DFT results

At the DD-PBE0 on HSE06 geometries level, a B-on-Mg substitution adjacent to an Al-on-Mg substitution (B_{Mg}–Al_{Mg}) in magnesia (MgO) (charge +1, spin 1/2, about Cs symmetry, nucleus: O with 1 B at 1.53 Å and 5 Mg at 2.09 to 2.38 Å, 1.53 Å from the atom with the most spin) shows an isotropic ¹⁷O hyperfine coupling a of -60.2 MHz, an axial ¹⁷O hyperfine coupling b (A∥ = a + 2b) of -6.27 MHz, a quadrupole coupling eQVzz/h of ¹⁷O of -4.31 MHz and a net spin on the atom (in its Voronoi cell) of 0.044 electrons.
At the r2SCAN level, an O atom (bonded to 3 In; 3.60 Å from the defect) at an O vacancy (charge +2; the missing O was bonded to 4 In; nearest metals In at 2.3 Å, In at 2.7 Å, In at 2.7 Å, In at 2.9 Å and In at 3.5 Å) in amorphous indium-zinc oxide (5:1 In:Zn) (remark: such values missed their lab check; a learned potential made the glass; includes a lasting rearrangement of the glass) shows a quadrupole coupling C_Q of ¹⁷O of 3.69 MHz and a field-gradient asymmetry η of 0.51.
At the LDA on r2SCAN+rVV10 geometries level, a shorted capacitor of polar (Pca21) Hf0.5Zr0.5O2 (001) between Mo(110) electrodes (8 cation planes thick, ordered alloy, bcc Mo strained to fit the film, abrupt single-domain model, polarization counted from cubic fluorite, with W in place of all the outermost cations and 1 O added for each outermost cation at its top interface) (remark: not checked against measurements; such voltages were far off in lab checks, mostly with the wrong sign) shows a built-in voltage (top electron barrier minus bottom, at zero displacement field) of 0.52 V.
According to HSE06 ΔSCF on r2SCAN+rVV10 geometries, a Br atom (bonded to H, and to Ga of the surface) of intact adsorbed HBr on bare GaN(10-10) (coverage 1.01 per nm²) (remark: not checked against measurements; at best metastable, as a reacted form is lower) has a core-level Br 3d5/2 binding-energy shift (relative to Br bonded to H in gaseous HBr) of -0.71 eV.
According to r2SCAN, a Ga atom (bonded to 5 O at 1.85 to 2.06 Å) in amorphous 2:3:1 indium-gallium-zinc oxide (defect-free quenched configuration #5) (remark: such values missed their lab check; a learned potential made the glass) has a quadrupole coupling C_Q of ⁷¹Ga of -14.1 MHz and a field-gradient asymmetry η of 0.57.
According to harmonic transition-state theory on rev-vdW-DF2, dissociation of adsorbed Al(CH3)2ClI into adsorbed Al(CH3)ClI and CH3 on the Al-terminated (110) surface of D0₂₃ ZrAl3 (remark: this method missed its lab check on barriers) has a log10 of the forward rate constant in s⁻¹ (200 °C) of 2.0, a log10 of the forward rate constant in s⁻¹ (300 °C) of 3.9, a log10 of the forward rate constant in s⁻¹ (400 °C) of 5.2 and a log10 of the backward rate constant in s⁻¹ (300 °C, per site at unit coverages) of -0.3.
According to HSE06 ΔSCF on r2SCAN geometries, the nearest metal to an H on metal at an O vacancy holding one H (charge -1; with two electrons trapped on metals) in InGaZnO4 (amorphous) (remark: not checked against measurements; a learned potential made the glass; without the cell's charged background, about 0.2 eV higher per unit of positive charge; most sites may ionize in a larger cell; some sites aren't minima in HSE06; some sites include a lasting rearrangement of the glass; most sites are probably less stable than at charge +1) has a core-level Ga 2p binding-energy shift (relative to its element's mean in the defect-free film, mean over 24 sites where that is Ga) of -0.21 eV, a core-level Ga 2p binding-energy shift (relative to its element's mean in the defect-free film, lowest of 24 sites where that is Ga) of -0.67 eV, a core-level Ga 2p binding-energy shift (relative to its element's mean in the defect-free film, highest of 24 sites where that is Ga) of 0.20 eV, a core-level Ga 2p binding-energy shift (relative to its element's mean in the defect-free film, mean over the 13 sites where it's bonded to 3 O and 1 H) of -0.18 eV and a core-level Ga 2p binding-energy shift (relative to its element's mean in the defect-free film, mean over the 10 sites where it's bonded to 4 O and 1 H) of -0.24 eV.
According to RPBE, a regular Zr-O bond near the interface of monoclinic ZrO2(001) on amorphous SiO2 (0.3 Å into the monoclinic ZrO2 from interface 1, total charge 0, reaction: Zr-O + H2 → Zr-H + H-O) (remark: one path at one site in one model; not checked against measurements) has an energy of the initial state relative to the neutral site alone and H2 in the gas of 0.33 eV, an energy of the transition state relative to the neutral site alone and H2 in the gas of 2.00 eV and an energy of the final state relative to the neutral site alone and H2 in the gas of 1.43 eV.
At the rev-vdW-DF2 level, H* on Si-terminated IrSi(011), axes b < a < c, pre-covered by 4.4 PF3*/nm² (cell cross-section 1.57 nm^2) (remark: this method missed its lab check on clean surfaces) shows a formation energy (against H2(g)) of -0.33 eV and a change in adsorption energy from the clean surface (positive if weaker) of 0.03 eV.
At the harmonic transition-state theory on RPBE//rev-vdW-DF2 level, the surface reaction SiHCl3(a) → SiCl3(a) + H(a) on the Si termination of NiSi2(111) in the presence of 15.6 preadsorbed Si atoms per nm² (cell cross-section 1.15 nm^2) (remark: may be too fast, as any rise to the separated fragments isn't counted; the reactant is unbound in this method, so this means little) shows a log10 of the forward rate constant in s⁻¹ (200 °C) of 2.7, a log10 of the forward rate constant in s⁻¹ (300 °C) of 4.3 and a log10 of the forward rate constant in s⁻¹ (400 °C) of 5.5.
At the HSE06 level, a Pb-on-Si substitution (Pb_{Si}) in β-silicon nitride (space group P6_3/m, No. 176) (charge -1, spin 1/2, about Cs symmetry, nucleus: Si with 4 N at 1.65 to 1.76 Å, 3.04 Å from the atom with the most spin, mean of 2 alike) (remark: this charge is never the stable one) shows a net spin on the atom (in its Voronoi cell) of 0.003 electrons, a net s spin on the atom (in its PAW sphere) of -0.001 electrons and a net d spin on the atom (in its PAW sphere) of 0.002 electrons.
At the r2SCAN level, a Zn atom (bonded to 3 O; to 4 O without the defect; 2.61 Å from the defect) at an O vacancy (charge 0; the missing O was bonded to 3 In and 1 Zn; nearest metals In at 2.1 Å, In at 2.1 Å, Zn at 2.6 Å, In at 2.9 Å and Zn at 3.7 Å) in amorphous 10:1:1 indium-gallium-zinc oxide (remark: such values missed their lab check; a learned potential made the glass) shows a quadrupole coupling C_Q of ⁶⁷Zn of 48.9 MHz and a field-gradient asymmetry η of 0.22.
At the HSE06 level, a Li-on-Ga substitution adjacent to a F-on-O substitution (Li_{Ga}–F_{O}) in β-gallium(III) oxide (space group C2/m, No. 12) (charge 0, spin 1/2, on the Ga site with 4 O at a mean 1.84 Å and the O site with 3 Ga at a mean 1.91 Å, about C1 symmetry, nucleus: O with 3 Ga at 1.85 to 1.99 Å, 2.54 Å from the atom with the most spin) shows a net p spin on the atom (in its PAW sphere) of 0.104 electrons.
According to ωB97M-V/SMD//B3LYP-D4, the second transition state in the aqueous cleavage of the B-N bond of B(NH2)(OH)-NHB(NH2)2 (a cluster model of boron nitride) by HF (3 further explicit waters, etchant at 1 mol/L, associative path; at this point: H transfer) has a B-N Wiberg bond order (bond to the leaving group) of 0.72, an intrinsic atomic orbital charge on the central B of 0.92 e and an intrinsic atomic orbital charge on the leaving N of -0.81 e.
At the PBEsol at r2SCAN's lattice level, a vanadium-on-Si substitution adjacent to a Mg-on-Si substitution in 4H-silicon carbide (4H polytype, charge state -1, point group Cs) (remark: the structure may be metastable in r2SCAN) shows a mean distance from Mg to 4 C neighbours (for the defect's Mg) of 2.092 Å.
At the r2SCAN on HSE06 geometries level, C on B's site next to S on N's site in BN (space group F-43m) (charge +1, spin 1/2, about C3v symmetry, nucleus: N with 1 C at 1.46 Å and 3 B at 1.56 to 1.61 Å, 1.46 Å from the atom with the most spin, mean of 3 alike) (remark: in a test radical the isotropic part was over 25% off the all-electron value) shows an isotropic ¹⁴N hyperfine coupling a of 6.95 MHz and an axial ¹⁴N hyperfine coupling b (A∥ = a + 2b) of 0.67 MHz.